Simulation summary

[PBE] anatase TiO2 [I41/amd], +2.4% biaxial strain in the (001) plane, other dimensions held: ⟨d_NN⟩ = 1.993 angstrom, shortest center-to-vertex distance in the Ti coordination polyhedron = 1.993 angstrom, maximum distance from Ti to its first-shell neighbors = 2.003 angstrom
[PBE+D3(BJ)] SnSSe [C2/m], -2.25% uniaxial strain along [010], other dimensions held: ⟨d_NN⟩ = 2.620 angstrom, shortest center-to-vertex distance in the Se coordination polyhedron = 2.696 angstrom, maximum distance from Se to its first-shell neighbors = 2.719 angstrom